[r2SCAN with half a core hole] amorphous In-Ga oxide (In:Ga = 1:5), O atom (neighbours Ga at 1.81 Å (which has 4 O), Ga at 1.91 Å (4 O), Ga at 2.01 Å (6 O); 3.63 Å from the defect) at an O vacancy (charge 0; the missing O was bonded to 3 Ga; nearest metals Ga at 1.4 Å, Ga at 1.8 Å, Ga at 2.2 Å, Ga at 3.4 Å and Ga at 3.4 Å), 1 eV broadening, energy scale calibrated to ZnO's measured peak (remark: not checked against measurements; a learned potential made the glass): peak cross-section of the O K-edge absorption (1st of 3 peaks) = 1.17 Mb, peak cross-section of the O K-edge absorption (2nd of 3 peaks) = 1.46 Mb, peak cross-section of the O K-edge absorption (3rd of 3 peaks) = 0.81 Mb
[r2SCAN with half a core hole] amorphous multicomponent oxide with In, Ga and Zn cations in a mole ratio of 4:2:3, O atom (of a hydroxyl; neighbours Zn at 1.97 Å (which has 4 O), In at 2.11 Å (5 O); H at 0.967 Å; 0.97 Å from the defect) at interstitial H (charge +1; as a hydroxyl; nearest metals Zn at 2.5 Å, In at 2.6 Å, Ga at 2.6 Å, In at 3.3 Å and Ga at 3.4 Å), broadened by 1 eV, energy scale aligned to the experimental peak of ZnO (remark: not checked against measurements; a learned potential made the glass; includes a lasting rearrangement of the glass): peak cross-section of the O K-edge absorption (1st of 2 peaks) = 1.22 Mb, peak cross-section of the O K-edge absorption (2nd of 2 peaks) = 0.78 Mb
[r2SCAN with half a core hole] InGaZnO4 in a low-density amorphous state at 4.75 g/cm³, O atom (neighbours Zn at 1.82 Å (which has 3 O), In at 2.10 Å (5 O), In at 2.23 Å (5 O); 3.91 Å from the defect) at an O vacancy (charge 0; the missing O was bonded to 3 In and 1 Ga; nearest metals In at 2.0 Å, Ga at 2.0 Å, In at 2.2 Å, In at 2.5 Å and Zn at 3.5 Å), broadened by 1 eV, energy scale aligned to the experimental peak of ZnO (remark: not checked against measurements; a learned potential made the glass): peak cross-section of the O K-edge absorption (1st of 5 peaks) = 0.83 Mb, peak cross-section of the O K-edge absorption (2nd of 5 peaks) = 0.81 Mb, peak cross-section of the O K-edge absorption (3rd of 5 peaks) = 0.77 Mb, peak cross-section of the O K-edge absorption (4th of 5 peaks) = 0.51 Mb, peak cross-section of the O K-edge absorption (5th of 5 peaks) = 0.55 Mb
[r2SCAN with a full core hole] amorphous In-Ga-O with In:Ga = 1:2, O atom (neighbours Ga at 1.91 Å (which has 4 O), Ga at 1.92 Å (4 O), In at 2.26 Å (5 O); 1.64 Å from the defect) at an O vacancy (charge +2; the missing O was bonded to 3 Ga; nearest metals Ga at 1.9 Å, Ga at 2.1 Å, Ga at 2.4 Å, Ga at 3.1 Å and In at 3.3 Å), broadened by 1 eV, energy scale aligned to the experimental peak of ZnO (remark: not checked against measurements; a learned potential made the glass): peak cross-section of the O K-edge absorption (1st of 3 peaks) = 1.54 Mb, peak cross-section of the O K-edge absorption (2nd of 3 peaks) = 0.81 Mb, peak cross-section of the O K-edge absorption (3rd of 3 peaks) = 0.36 Mb
[r2SCAN with a full core hole] amorphous Ga-Zn-O with Ga:Zn = 1:5, O atom (neighbours Zn at 1.87 Å (which has 4 O), Zn at 1.91 Å (4 O), Zn at 2.01 Å (4 O), Zn at 2.02 Å (4 O)), pristine structure from quench run 6, 1 eV line broadening, absolute energy scale set by the measured peak of ZnO (remark: not checked against measurements; a learned potential made the glass): peak cross-section of the O K-edge absorption (1st of 2 peaks) = 1.13 Mb, peak cross-section of the O K-edge absorption (2nd of 2 peaks) = 0.50 Mb
[LAK with a full core hole on r2SCAN geometries] amorphous Ga-Zn-O with Ga:Zn = 5:1, O atom (neighbours Ga at 1.91 Å (which has 4 O), Ga at 1.93 Å (5 O), Ga at 1.99 Å (5 O)), pristine structure from quench run 2, 1 eV line broadening, absolute energy scale set by the measured peak of ZnO (remark: not checked against measurements; a learned potential made the glass): peak cross-section of the O K-edge absorption (1st of 3 peaks) = 1.24 Mb, peak cross-section of the O K-edge absorption (2nd of 3 peaks) = 0.54 Mb, peak cross-section of the O K-edge absorption (3rd of 3 peaks) = 0.81 Mb